Calculations on NiAs-type ScTe [P6$_{3}$/mmc] with r²SCAN yield a density of states within about 0.2 eV of the Fermi level of 0.774 states/eV per atom.
With LDA, we obtain for RhCu$_{2}$In [P4/mmm] (uniaxially strained by +2.4% along [001], zero transverse strain) a density of states within about 0.2 eV of the Fermi level of 0.229 states/eV per atom, a mean Fermi velocity of 6.919 10⁵ m/s, an energy relative to the unstrained cell of 5.100 meV/atom and a uniaxial stress, positive in tension of 5.252 GPa.
Calculations on Fe$_{3}$Se [Cmcm] with r²SCAN yield a density of states within about 0.2 eV of the Fermi level of 0.529 states/eV per atom, a spin polarisation near the Fermi level of -35.07 % and a largest spin moment on one atom of 3.006 μB.
Calculations on TiZr$_{4}$ [R-3m] with HSE06 yield a density of states within about 0.2 eV of the Fermi level of 1.459 states/eV per atom.
Calculations on Au$_{3}$Sn$_{2}$In [P-6m2] with MS-PBEl (remark: doubtful: it relaxed to a cell whose proportions differ from the given one's by over 8%) yield a density of states within about 0.2 eV of the Fermi level of 0.363 states/eV per atom.
With r2SCAN+SOC, we obtain for NbTa2Mo3 [Cmm2] a density of states within about 0.2 eV of the Fermi level of 0.739 states/eV per atom.
Calculations on CaPdCu$_{4}$ [F-43m] (in the unit cell of CaPdAg$_{4}$) with HSE06 yield a density of states within about 0.2 eV of the Fermi level of 0.301 states/eV per atom.
Calculations on TiSTe [P-6m2] with rVV10 yield a density of states within about 0.2 eV of the Fermi level of 0.809 states/eV per atom, a spin polarisation near the Fermi level of 21.61 % and a largest spin moment on one atom of 0.141 μB.